We ran LDA on AgIrS$_2$ [R$\bar{3}$m] (remark: doubtful: it includes the strain energy of another functional's geometry) and found that its formation energy from the elements is -0.36 eV/atom.
We ran OFR2 on Mo$_2$SiGe [Cmmm] and found that its formation energy from the elements is 0.12 eV/atom.
When TiNbPd$_4$ [Pmmm] is calculated with LDA (remark: doubtful: it includes the strain energy of another functional's geometry), the formation energy from the elements is -0.54 eV/atom.
When Sn$_3$GeS$_6$Se$_2$ [P3m1] is calculated with mBEEF (remark: doubtful: it includes the strain energy of another functional's geometry), the formation energy from the elements is -0.31 eV/atom.
We ran PBEsol on Zr$_3$GeO$_8$ [Pmmm] and found that its formation energy from the elements is -2.95 eV/atom.
We ran HSE06 on CdSnPAs [Cc] and found that its formation energy from the elements is -0.18 eV/atom.
When NbMoRhAl [P4mm] is calculated with OFR2, the formation energy from the elements is -0.36 eV/atom.
We ran vdW-DF-cx on AgAuIn2 [P-3m1] and found that its formation energy from the elements is -0.09 eV/atom.